Within r²SCAN, Zr6MnSi2 in P-62m is found to have an electronic density of states near the Fermi level (within about 0.4 eV) of 1.022 states/eV per atom. Within GGA-PBEsol, TiMoVO6(100) surface in P42nm (film thickness 4.7 Å) is found to have an electronic density of states near the Fermi level (within about 0.2 eV) of 0.604 states/eV per atom.